Calculated properties

[HSE] H-decorated O vacancy near the interface of amorphous Al2O3 on amorphous InGaZnO4, 2.0 Å into the amorphous Al2O3 from interface 1 (remark: one site in one model; a lower structure may be missing; the passivant doesn't stay bonded at the defect; includes a wider rearrangement of the stack; its depth differs with its charge; not checked against measurements): passivation reaction energy at the midgap Fermi level of amorphous InGaZnO4, chemical potential set by H2 molecules (negative if exothermic) = -3.15 eV